DFT results

HfTeHI [Cm, #8]; HSEsol; calculated band gap 2.0 eV
LiICl [P1, #1]; hybrid DFT (HSE06); calculated band gap 2.7 eV
Ca2Cu3 [Immm, #71]; HSE12s; calculated band gap 0.0 eV
TiRhAg2 [I4/mmm, #139], external pressure of 4.5 GPa; r2SCAN+SOC; calculated band gap 0.0 eV
SnGe9Si2 [P3m1]; HLE17; calculated band gap 0.0 eV
In4NAs3 [R3m, #160]; optB88-vdW; calculated band gap 0.0 eV
hexagonal antiperovskite Ba3NSb [P63/mmc]; rev-vdW-DF2; calculated band gap 0.6 eV
half-Heusler TiIrAs; hybrid DFT (HSE06); calculated band gap 1.6 eV
SrMn2NAs [Cmcm]; DFT (r2SCAN); calculated band gap 0.7 eV
W2CoIr3 [R-3m, #166]; hybrid DFT (HSE06) (remark: not the ground state); calculated band gap 0.0 eV
YRuSi [P-6m2]; hybrid DFT (HSE06); calculated band gap 0.0 eV
Cd5S3Te2 [I-4m2, #119]; hybrid DFT (HSE06); calculated band gap 1.4 eV; vs expt.: CdS0.6Te0.4 (alloy): optical gap 1.54 eV (film, direct allowed transition, Tauc plot)